a periodically repeated stack of (001)-oriented TiO2 and SiO2 layers on a common anatase lattice (2+1 cation planes per period, relaxed, C2/c, ideal anatase axes a ≤ b, single-domain at 0 K, no strain relaxation under field) was studied in PBEsol (remark: the same calculation in r2SCAN+rVV10 missed its lab check), where its effective dielectric permittivity across the layers for a field swing of ±1 MV/cm equals 13.2, its field-induced out-of-plane polarization at 1 MV/cm equals 1.08 μC/cm2 and its stored energy density at an out-of-plane field of 1 MV/cm equals 0.54 J/cm³. Within r²SCAN+rVV10, W-on-Hf substitution near the interface between an amorphous HfO2 overlayer and a WSe2 monolayer (2.7 Å deep in the a-HfO2 layer measured from interface 1, bonded to 7 O) (remark: one site in one model; one charge is only metastable; the glass itself may hold the carrier; includes a wider rearrangement of the stack; not converged with the cell's size; the same calculation in HSE06 missed its lab check) is found to have a 0/-1 transition energy above the valence-band top of single-layer WSe2 of 1.82 eV. Within HSE06 on r²SCAN geometries, an O atom (bonded to 2 Ga and 1 Zn at 1.87 to 2.02 Å) (the lower in coupling of 2 such) in amorphous Ga-Zn oxide (Ga:Zn = 2:1) (defect-free, quenched sample 8) (remark: such values missed their lab check; a learned potential made the glass; the sign means little, as η is near 1) is found to have a ¹⁷O C_Q of 3.37 MHz. Within RPBE//r²SCAN+rVV10, the reaction O-H* + O-Zr(NEt2)3* → (O)2Zr(NEt2)2* + HNEt2 (later ligand exchange; following O-H* + Zr(NEt2)4 → O-Zr(NEt2)3* + HNEt2; the grafted Zr is bonded to one O of the surface) on OH-functionalized amorphous SiO2 (4.1 groups/nm²) (1.45 nm² surface cell) (remark: r2SCAN+rVV10 missed its lab check on barriers; may be largely strain; one patch of a glass that a learned potential made) is found to have a reaction barrier of 0.17 eV, an E(TS) − E(adsorbed products) of 0.52 eV and an overall energy barrier including desorption (largest rise from any state to a subsequent one) of 0.17 eV.